Calculated properties

AlCl adsorbed on Al/Co-terminated CoAl(110) precovered with 5.5 P per nm², 0.91 nm² cell; rev-vdW-DF2; nearest-neighbour Al_ads–Co_surf distance: 2.45 Å; nearest-neighbour distance from adsorbate Al to surface Al: 2.57 Å; nearest-neighbour Al_ads–P_surf distance: 2.90 Å; aluminum–chlorine bond length in the adsorbate: 2.10 Å